Simulation summary

| compound | space group | method | volume [Å³ per atom] |
|---|---|---|---|
| Zn4N | Pm-3m | GGA-PBEsol | 13.8 |